At the r2SCAN+rVV10 level, TlLaTeS (R-3m) shows an average volume of thallium atoms by Bader partitioning of 35.9 Å3, an average volume of lanthanum atoms by Bader partitioning of 22.2 Å3, an average volume of tellurium atoms by Bader partitioning of 44.2 Å3 and an average volume of sulfur atoms by Bader partitioning of 30.2 Å3.
According to DFT-r2SCAN, TiAl3-type VPt3 has a modulus of elasticity in shear of 118 GPa, a Young's modulus of elasticity of 308 GPa, a lateral contraction ratio ν of 0.30, a mass density of 17.9 g/cm³, a bulk modulus (K) of 257 GPa and a universal anisotropy of 0.53.
According to DFT-r2SCAN, CrRh6In5 (Cmmm) has an elastic constant C44 of 95.1 GPa, an elastic constant C55 of 97.0 GPa and an elastic constant C66 of 41.8 GPa.
At the r2SCAN+U level, BaCr2Nb2O11 (C2) shows a ⟨q_Bader⟩(Ba) of 1.69 e, a ⟨q_Bader⟩(Cr) of 2.13 e, a ⟨q_Bader⟩(Nb) of 2.91 e and a ⟨q_Bader⟩(O) of -1.07 e.
At the DFT-r2SCAN level, Na3Sc3RuO8 (R-3m) shows an energy above the convex hull of 22 meV per atom, an atomization energy per atom of 5.66 eV atom⁻¹ and a mass density of 3.92 g/cm³.
At the DFT-r2SCAN level, Ni4GeSi3 (Pm) shows a density of states at the Fermi energy of 0.26 per eV per atom.
According to DFT-r2SCAN, K2Cd3F8 (C2/m) has a nearest-neighbour Cd–F distance of 2.21 Å and a nearest-neighbour K–F distance of 2.60 Å.
At the DFT-r2SCAN level, La3Pd9PtB2 (P-3m1) shows a nearest-neighbour Pd–B distance of 2.07 Å, a nearest-neighbour Pd–Pt distance of 2.71 Å and a nearest-neighbour La–Pd distance of 2.87 Å.
At the r2SCAN+U level, Ca2MnAl2Si3O13 (P2_1/m) shows a ⟨q_Bader⟩(Ca) of 1.64 e, a ⟨q_Bader⟩(Mn) of 2.08 e, a ⟨q_Bader⟩(Al) of 2.59 e, a ⟨q_Bader⟩(Si) of 3.32 e and a ⟨q_Bader⟩(O) of -1.58 e.
According to DFT-r2SCAN, PtRhO2 (R-3m) has a real relative permittivity (n² − k²) at 633 nm of 6.9 and an absorptive part ε2 of the complex permittivity for 633 nm light of 17.
According to DFT-r2SCAN, HfIrPdGa (F-43m) has a heat of formation of -0.79 eV atom⁻¹.
According to r2SCAN+rVV10, hafnium molybdate (P-31c) has an average electron effective mass of 1.10 m_0.
According to DFT-r2SCAN, La4N3S (R-3m) has a heat of formation of -1.78 eV atom⁻¹.
At the DFT-r2SCAN level, La2Pd5Zn (I4mm) shows an interband part of Im ε(ω) at a photon energy of 3 eV of 12 and an interband part of Im ε(ω) at a photon energy of 5 eV of 9.1.
According to r2SCAN+rVV10 shifted to the HSE06 gap, Cs3Cu3P2 (R-3m) has a long-wavelength refractive index of 2.55, a high-frequency relative permittivity of 6.49, a n(589 nm) of 3.05, a double refraction at long wavelengths of 0.119, a birefringence Δn at 589 nm of 0.218 and a direct absorption onset at α = 1 μm⁻¹ of 2.08 eV.
According to DFT-r2SCAN, HfZr2Pt (P4/mmm) has a nearest-neighbour Zr–Pt distance of 2.89 Å and a nearest-neighbour Hf–Zr distance of 3.09 Å.
According to DFT-r2SCAN, TaMoFe4 (P-3m1) has a saturation magnetic polarisation Js of 1.40 T and a Fermi-level spin polarization of 19 %.
According to DFT-r2SCAN, MgCuZn4 (Pmma) has an average volume of magnesium atoms by Bader partitioning of 6.1 Å3, an average volume of copper atoms by Bader partitioning of 14.7 Å3 and an average volume of zinc atoms by Bader partitioning of 16.7 Å3.
At the DFT-r2SCAN level, CaNiZn (C2/m) shows a ⟨q_Bader⟩(Ca) of 1.33 e, a ⟨q_Bader⟩(Ni) of -0.81 e and a ⟨q_Bader⟩(Zn) of -0.52 e.
At the DFT-r2SCAN level, ZrNi6In (P4/mmm) shows an interband part of Im ε(ω) at a photon energy of 3 eV of 15 and an interband part of Im ε(ω) at a photon energy of 5 eV of 6.8.
At the DFT-r2SCAN level, D023-ZrGa3 shows a R(450 nm) of 61 %, a R(550 nm) of 62 %, a R(633 nm) of 59 % and a R(650 nm) of 59 %.
At the DFT-r2SCAN level, C6H13N3O9S2 (P-1) shows a r2SCAN Eg w/o SOC of 3.28 eV.
At the r2SCAN+U level, Ca3Cr2Si4O14 (C2/c) shows an elastic constant C11 of 156 GPa, an elastic constant C12 of 66.7 GPa, an elastic constant C13 of 77.0 GPa, an elastic constant C22 of 192 GPa, an elastic constant C23 of 83.7 GPa and an elastic constant C33 of 249 GPa.
At the DFT-r2SCAN level, Y3MgIr2PdZn2 (Amm2) shows a worst-axis resistivity scaling figure of merit ρ0 × λ of 20.7 ×10⁻¹⁶ Ω m².